compound  symmetry  system  theory  remark  result
SiC  P6_3mc, #186  Cr substituting for Si at the C-core basal-plane 30° Shockley partial, 4H polytype, Burgers vector 1/3⟨1-100⟩, line along ⟨11-20⟩, glide plane (0001), core structure: glide set, with its core atoms paired along the line, one defect per 12.3 Å of line  HSE06 on r2SCAN geometries  the same calculation in r2SCAN missed its lab check in Si  segregation energy to the dislocation with E_F at VBM + 0.46 eV, sign chosen so that positive means attraction 0.49 eV; segregation energy to the dislocation with E_F at VBM + 2.39 eV, sign chosen so that positive means attraction 1.36 eV
GaAs  F-43m, #216  B substituting for Ga at the Ga-core 60° perfect dislocation, Burgers vector 1/2⟨110⟩, line along ⟨110⟩, glide plane (111), core structure: glide set, with a 5/7 ring and a single period, one defect per 16.0 Å of line  r²SCAN  this method missed its lab check in Si  E_b to the dislocation (q = 0, E_b > 0 attractive) 0.75 eV
Si  Fd-3m, #227  interstitial K at the perfect screw dislocation, Burgers vector 1/2⟨110⟩, line along ⟨110⟩, core structure: glide set, reconstructed with a double period, one defect per 15.4 Å of line  HSE06 on r2SCAN geometries  the same calculation in r2SCAN missed its lab check; the core shifts or is rebuilt, so it depends on the defects' spacing  E_b to the dislocation (q = +1, E_b > 0 attractive) 5.01 eV
Ge  Fd-3m, #227  Bi dopant on the Ge lattice site at the Shockley partial with 90° between its line and Burgers vector, Burgers vector 1/6⟨112⟩, line along ⟨110⟩, glide plane (111), core structure: glide set, with the double-period reconstruction, one defect per 16.1 Å of line  r²SCAN  this method missed its lab check in Si  segregation energy to the dislocation with E_F at VBM + 0.02 eV, sign chosen so that positive means attraction 0.39 eV; segregation energy to the dislocation with E_F at VBM + 0.24 eV, sign chosen so that positive means attraction 0.39 eV
AlSb  F-43m, #216  Si_Al at the Al core of the 30° Shockley partial dislocation, Burgers vector 1/6⟨112⟩, line along ⟨110⟩, glide plane (111), core structure: glide set, with its core atoms paired along the line, one defect per 17.5 Å of line  r²SCAN  this method missed its lab check in Si; includes the potential of a charged line, which depends on the cell  E_b to the dislocation (q = +1, E_b > 0 attractive) 0.86 eV
GaN  P63mc  Ca on Ga's site at the threading edge (a-type) dislocation, Burgers vector 1/3⟨11-20⟩, line along [0001], glide plane (1-100), core structure: 8 ring, one defect per 10.4 Å of line  HSE06 on r2SCAN geometries  the same calculation in r2SCAN missed its lab check in Si; the clean core has a lower form, which was corrected for; the core shifts or is rebuilt, so it depends on the defects' spacing  segregation energy to the dislocation with E_F at VBM + 0.65 eV, sign chosen so that positive means attraction 3.56 eV; segregation energy to the dislocation with E_F at VBM + 2.84 eV, sign chosen so that positive means attraction 3.07 eV
Al  Fm-3m, #225  interstitial S at the dislocation whose line lies at 60° to its 1/2⟨110⟩ Burgers vector, 1/2⟨110⟩(111) slip system, dislocation line along ⟨110⟩, one defect every 8.5 Å along the dislocation  RPBE on PBEsol geometries  the same calculation in r2SCAN missed its lab check  dislocation binding energy E_b (E_b > 0 means attraction) 1.82 eV
InP  F-43m, #216  Si substituting for P at the P-core 60° perfect dislocation, Burgers vector 1/2⟨110⟩, line along ⟨110⟩, glide plane (111), core structure: glide set, with a 5/7 ring and a single period, one defect per 16.7 Å of line  HSE06 on r2SCAN geometries  the same calculation in r2SCAN missed its lab check in Si; includes the potential of a charged line, which depends on the cell  E_b to the dislocation, attraction positive, E_F − E_VBM = 63% of E_g, q = +1 at the core and -1 in the bulk 1.41 eV
ZnO  P6_3mc, #186  Zn vacancy at the threading screw dislocation (TSD) with b = c, Burgers vector b = [0001], ξ ∥ [0001], most stable core structure found, defect spacing of 10.4 Å along the dislocation line  r²SCAN  this method missed its lab check in Si  defect–dislocation interaction energy at E_F = E_g/2 above the VBM, attraction counted as positive, charge 0 at the core and -2 in bulk 2.77 eV; E_b to the dislocation (q = 0, E_b > 0 attractive) 3.29 eV; E_b to the dislocation (q = -1, E_b > 0 attractive) 2.54 eV; E_b to the dislocation (q = -2, E_b > 0 attractive) 1.86 eV
AlN  P6_3mc, #186  substitutional Fe on the Al site at a perfect basal ⟨a⟩ screw dislocation, Burgers vector 1/3⟨11-20⟩, line along ⟨11-20⟩, core structure: shuffle set, in the middle of a six-membered ring, one defect per 12.4 Å of line  r²SCAN  this method missed its lab check in Si  defect–dislocation interaction energy at E_F = E_g/2 above the VBM, attraction counted as positive, charge -1 at the core and 0 in bulk 0.68 eV; E_b to the dislocation (q = +1, E_b > 0 attractive) 1.06 eV; E_b to the dislocation (q = 0, E_b > 0 attractive) 0.59 eV; E_b to the dislocation (q = -1, E_b > 0 attractive) 1.32 eV; E_b to the dislocation (q = -2, E_b > 0 attractive) 1.91 eV
BAs  F-43m, #216  As-site N at the 30° B-core Shockley partial, Burgers vector 1/6⟨112⟩, line along ⟨110⟩, glide plane (111), core structure: glide set, with its core atoms paired along the line, one defect per 13.5 Å of line  dielectric-dependent r2SCAN hybrid on r2SCAN geometries  the same calculation in r2SCAN missed its lab check in Si  E_b to the dislocation (q = 0, E_b > 0 attractive) 0.75 eV
AlP  F-43m, #216  Zn_Al at the Al core of the 30° Shockley partial dislocation, Burgers vector 1/6⟨112⟩, line along ⟨110⟩, glide plane (111), core structure: glide set, with its core atoms paired along the line, one defect per 15.5 Å of line  r²SCAN  this method missed its lab check in Si; includes the potential of a charged line, which depends on the cell  E_b to the dislocation, attraction positive, E_F − E_VBM = 55% of E_g, q = +1 at the core and -1 in the bulk 1.10 eV; E_b to the dislocation (q = -1, E_b > 0 attractive) -0.04 eV
C  Fd-3m, #227  C on an interstitial site at the Frank sessile partial dislocation of interstitial type, Burgers vector 1/3⟨111⟩, line along ⟨110⟩, fault plane (111), core structure: 5/7 ring, with every atom fourfold, one defect per 10.1 Å of line  HSE06 on r2SCAN geometries  the same calculation in r2SCAN missed its lab check in Si  segregation energy to the dislocation with E_F at VBM + 0.15 eV, sign chosen so that positive means attraction 8.25 eV; segregation energy to the dislocation with E_F at VBM + 4.24 eV, sign chosen so that positive means attraction 8.87 eV
GaP  F-43m, #216  As substituting for Ga at the Ga-core 60° perfect dislocation, Burgers vector 1/2⟨110⟩, line along ⟨110⟩, glide plane (111), core structure: glide set, with a 5/7 ring and a single period, one defect per 15.4 Å of line  r²SCAN  this method missed its lab check in Si  defect–dislocation interaction energy at E_F = E_g/2 above the VBM, attraction counted as positive, charge 0 at the core and +1 in bulk 2.93 eV; E_b to the dislocation (q = 0, E_b > 0 attractive) 2.87 eV
BN  F-43m, #216  substitutional Si on the B site at a perfect screw dislocation, Burgers vector 1/2⟨110⟩, line along ⟨110⟩, lowest-energy core found, one defect per 10.2 Å of dislocation line  dielectric-dependent r2SCAN hybrid on r2SCAN geometries  the same calculation in r2SCAN missed its lab check in Si  E_b to the dislocation (q = +1, E_b > 0 attractive) 1.02 eV
Pt  Fm-3m  Ni on Pt's site at the 1/2⟨110⟩ 60° dislocation, Burgers vector 1/2⟨110⟩, line along ⟨110⟩, glide plane (111), one defect per 8.3 Å of line  r2SCAN on PBEsol geometries  this method missed its lab check in other metals; relaxed with another moment than this method's  dislocation binding energy E_b (E_b > 0 means attraction) 0.05 eV
Nb  Im-3m  Ge on Nb's site at the 1/2⟨111⟩ screw dislocation, Burgers vector 1/2⟨111⟩, line along ⟨111⟩, one defect per 8.5 Å of line  RPBE on PBEsol geometries  the same calculation in r2SCAN missed its lab check in other metals  dislocation binding energy E_b (E_b > 0 means attraction) 0.21 eV
GaSb  F-43m, #216  O_Sb at the Sb core of the 30° Shockley partial dislocation, Burgers vector 1/6⟨112⟩, line along ⟨110⟩, glide plane (111), core structure: glide set, with its core atoms paired along the line, one defect per 17.3 Å of line  HSE06 on r2SCAN geometries  the same calculation in r2SCAN missed its lab check in Si; includes the potential of a charged line, which depends on the cell; an electronic state is unsure  segregation energy to the dislocation with E_F at VBM + 0.1 eV, sign chosen so that positive means attraction 0.92 eV; segregation energy to the dislocation with E_F at VBM + 0.65 eV, sign chosen so that positive means attraction 1.49 eV
Ni  Fm-3m, #225  Ni-site Ta impurity at the edge dislocation (b = 1/2⟨110⟩), 1/2⟨110⟩(111) slip system, dislocation line along ⟨112⟩, one defect every 8.7 Å along the dislocation  RPBE  the same calculation in r2SCAN missed its lab check  dislocation binding energy E_b (E_b > 0 means attraction) 0.43 eV
Cu  Fm-3m, #225  Cu-site Nb impurity at the 60° dislocation (b = 1/2⟨110⟩), 1/2⟨110⟩(111) slip system, dislocation line along ⟨110⟩, one defect every 7.6 Å along the dislocation  GGA-PBEsol  the same calculation in r2SCAN missed its lab check  dislocation binding energy E_b (E_b > 0 means attraction) 0.32 eV
Mo  Im-3m, #229  substitutional Cr on the Mo site at the 1/2⟨111⟩ 71° mixed dislocation, 1/2⟨111⟩(110) slip system, dislocation line along ⟨111⟩, one defect every 8.1 Å along the dislocation  RPBE on PBEsol geometries  the same calculation in r2SCAN missed its lab check in other metals  dislocation binding energy E_b (E_b > 0 means attraction) 0.65 eV